Simulation summary

gaseous NbOBr3, name: tribromooxoniobium
functional: PBE0-D3(BJ)//ωB97X-D3(BJ)
remark: not checked against measurements
IE_v: 10.65 eV
AIE: 10.56 eV
vertical electron affinity: 1.86 eV
adiabatic electron affinity (AEA): 2.35 eV
anion vertical electron detachment energy (VEDE): 2.72 eV

gaseous HfF4(NCMe), name: (acetonitrile)tetrafluorohafnium
functional: ωB97M-V//ωB97X-D3(BJ)
remark: not checked against measurements; probably too low, as the hole spreads too widely
IE_v: 13.33 eV